Calculated properties

K2Fe2TiO6 in C222_1; HSE06; ΔH_f -2.1 eV per atom
BiCuSe2 in Pnma; r2SCAN+rVV10; ΔH_f -0.3 eV per atom [experimental value: BiCuSe2 (phase not stated): formation enthalpy -105.9 kJ/mol (298 K, EMF)]
Ba2PF in Pca21; r2SCAN; ΔH_f -2.3 eV per atom
BaV6O16 in P-1; r2SCAN+U; ΔH_f -2.4 eV per atom
La3MoAs5 in P4212; r2SCAN+rVV10; ΔH_f -1.2 eV per atom
TiNiSi-type MnNiSi; r2SCAN; ΔH_f -0.5 eV per atom
MgFeGa in P4/nmm; r2SCAN; ΔH_f -0.1 eV per atom
Cr6Ru in Cmmm; r2SCAN; ΔH_f 0.1 eV per atom